DFT results

Ti2CoSi2 (#12) was studied in DFT (r2SCAN), where its volume equals 14 Å³/atom.
Within DFT (r2SCAN), RbAgHfF6 (#163) is found to have a volume of 20 Å³/atom.
Within DFT (r2SCAN), Co2FeAl (#123) is found to have a volume of 11 Å³/atom.
TlHg2TcF6 (#11) was studied in r²SCAN+rVV10, where its volume equals 20 Å³/atom.
Within DFT (r2SCAN), CaPd15Bi4 (P4/mmm) is found to have a volume of 17 Å³/atom.
Cr2FeGaN (#123) was studied in DFT (r2SCAN), where its volume equals 12 Å³/atom.
Rb4SrCd3F12 (#229) was studied in DFT (r2SCAN), where its volume equals 18 Å³/atom.
Sr3CaMn3TiO12 (Pma2) was studied in r²SCAN+U, where its volume equals 11 Å³/atom.
Within DFT (r2SCAN), Ra2ZnPuO6 (#225) is found to have a volume of 15 Å³/atom.
K3Y2PuO6 (#12) was studied in DFT (r2SCAN), where its volume equals 16 Å³/atom.
Within DFT (r2SCAN), Hf2ZrPd4Sb4 (#121) is found to have a volume of 23 Å³/atom.
Within r²SCAN+U, Cs2TlWF6 (#225) is found to have a volume of 21 Å³/atom.
Ti4Pd3Al2 (#12) was studied in DFT (r2SCAN), where its volume equals 15 Å³/atom.
ScZrZnGa (#216) was studied in DFT (r2SCAN), where its volume equals 18 Å³/atom.
Within DFT (r2SCAN), La3Pt2CuIn3 (#189) is found to have a volume of 24 Å³/atom.
Within DFT (r2SCAN), Sc3PdAu2In3 (#189) is found to have a volume of 20 Å³/atom.
Within r²SCAN+rVV10, Ba8RhAs3Br4 (#166) is found to have a volume of 37 Å³/atom.
Co2NiPtAl4 (#166) was studied in DFT (r2SCAN), where its volume equals 12 Å³/atom.
SrRuAs2 (#129) was studied in DFT (r2SCAN), where its volume equals 22 Å³/atom.
Hf2Ti4Au3C3 (#15) was studied in DFT (r2SCAN), where its volume equals 15 Å³/atom.
ordered Cd0.75Zn0.25Cl2 (#166) was studied in r²SCAN+rVV10, where its volume equals 24 Å³/atom.
Y2Pd5Pt5 (Pmmm) was studied in DFT (r2SCAN), where its volume equals 18 Å³/atom.
Within r²SCAN+rVV10, CsMgPuS3 (Cmcm) is found to have a volume of 29 Å³/atom.
Within DFT (r2SCAN), Rh3In3Ga (#166) is found to have a volume of 18 Å³/atom.
Li2CuNiO4 (#15) was studied in r²SCAN+U, where its volume equals 9 Å³/atom.
BaLaPd2Zn2 (#164) was studied in DFT (r2SCAN), where its volume equals 25 Å³/atom.
BaSr2As (#160) was studied in r²SCAN+rVV10, where its volume equals 49 Å³/atom.
RbHf2Cl9 (#13) was studied in r²SCAN+rVV10, where its volume equals 27 Å³/atom.
Within DFT (r2SCAN), CsReO4 (#62) is found to have a volume of 21 Å³/atom.
YCoSb2 (P4/nmm) was studied in DFT (r2SCAN), where its volume equals 22 Å³/atom.
BaAg8In4 (#139) was studied in DFT (r2SCAN), where its volume equals 21 Å³/atom.
Ca4Rh2Zn3 (#12) was studied in DFT (r2SCAN), where its volume equals 23 Å³/atom.